Calculated properties

LAK ΔSCF on r2SCAN geometries predicts that an In atom (neighbours O at 2.04, 2.04, 2.12 and 2.15 Å; nearest metal Ga at 2.94 Å; 2.48 Å from the defect) at an O vacancy (charge +2; the missing O was bonded to 2 In and 2 Zn; nearest metals Zn at 2.0 Å, In at 2.2 Å, In at 2.5 Å, Zn at 2.6 Å and Ga at 3.1 Å) in amorphous InGaZnO4 (remark: not checked against measurements; a learned potential made the glass; includes a lasting rearrangement of the glass; without the cell's charged background, about 0.2 eV higher per unit of positive charge) has an In 3d binding energy relative to the average for indium in the defect-free film of 0.89 eV.